Simulation summary

We ran PET-OMat-S (machine-learned potential) on AlHfSc in #129 and found that its volume is 22 Å³/atom.